Simulation summary

## Ru(0001)-(2×2) with 0.25 ML of O in hcp sites, surface O atom (bonded to 3 Ru, and to Hf of the adsorbate; 0.1 Å above the adsorbate-free surface's top heavy atom) beside intact adsorbed HfF4, coverage 0.99 per nm²
r2SCAN ΔSCF on r2SCAN+rVV10 geometries results
remark: its lab check passed, but had no case like this
Fermi-referenced O 1s XPS binding energy calibrated to a single measured peak: 530.50 eV

## 2×1-reconstructed Si(100) slab with both atoms of every dimer singly F-terminated, O atom (in C7H5CoO2; bonded to C) of reacted CoCp(CO)2 (inserted into a surface Si-Si bond), coverage 0.85 per nm²
r2SCAN ΔSCF on r2SCAN+rVV10 geometries results
remark: its lab check passed, but had no case like this; other products may be lower
O 1s core ionization energy (relative to the vacuum level of the surface with no adsorbate, calibrated using one experimental peak): 538.66 eV